DFT results

AlH₂I* dissociation to AlHI* + H* at the (110) surface of molybdenum was studied in harmonic transition-state theory on rev-vdW-DF2 (remark: this method missed its lab check on barriers), where its log10 of the reactive sticking coefficient at 300 °C equals 0.0. Within harmonic transition-state theory on r²SCAN+rVV10//rev-vdW-DF2, the dissociation of adsorbed HCN into adsorbed CH and N on F-precovered Ru(0001) (7.9 F atoms per nm²) (periodic surface cell of 1.02 square nanometres) (remark: the same calculation in rev-vdW-DF2 missed its lab check on clean surfaces' barriers; the layer rearranges into a higher form than its reference, and a lower one may exist; the barrier may be too low, as DFT didn't follow the whole path; any barrier to entering the layer is left out) is found to have a log10 of the probability of reaction per impinging gas molecule at 300 °C, provided the layer does not block it of 0.0.